[r2SCAN] Zn₂P₂O₇ (zinc pyrophosphate) (P1̄, no. 2): formation enthalpy = -2.18 eV atom⁻¹ [experiment: Zn2P2O7 (C2/c): formation enthalpy -600 kcal/mol (single crystal, 298.15 K)]
[r2SCAN+U] FeCa₂O₄ (Cmce, no. 64): formation enthalpy = -2.53 eV atom⁻¹
[r2SCAN+rVV10] RbI2 (I4/mmm): formation enthalpy = -1.14 eV atom⁻¹
[r2SCAN] AgYF₄ (I4₁/amd, no. 141): formation enthalpy = -3.34 eV atom⁻¹
[r2SCAN+rVV10] GaY₈Ge₃Te₄ (R3̄m, no. 166): formation enthalpy = -1.34 eV atom⁻¹
[r2SCAN] CoCrBaP₂ (I4̄m2, no. 119): formation enthalpy = -0.86 eV atom⁻¹
[r2SCAN+rVV10] C₅H₅NS (P2₁/c, no. 14): formation enthalpy = -0.02 eV atom⁻¹
[r2SCAN] Sr3Zn2Ge4 (C2/m): formation enthalpy = -0.62 eV atom⁻¹